Simulation summary

- Ca1 Cu1 La2 (space group R3̄m): optB88-vdW mean density of states in a window of roughly ±0.2 eV centred on EF 1.493 states/eV per atom, average Fermi velocity 1.825 10⁵ m/s
- Fe3 Zn1 (space group P4/mmm): GGA-PBEsol (remark: doubtful: it relaxed to a cell whose proportions differ from the given one's by over 8%) mean density of states in a window of roughly ±0.2 eV centred on EF 0.925 states/eV per atom, average Fermi velocity 2.714 10⁵ m/s, electron spin polarization in an energy window around EF 3.55 %, maximum atom-resolved spin moment 1.795 μB
- B19 VPt, +1.5% uniaxial strain parallel to [001]: v2-sregTM mean density of states in a window of roughly ±0.2 eV centred on EF 1.029 states/eV per atom, average Fermi velocity 3.121 10⁵ m/s
- C4 V4 W1 (space group I4/m): SG4 mean density of states in a window of roughly ±0.2 eV centred on EF 0.472 states/eV per atom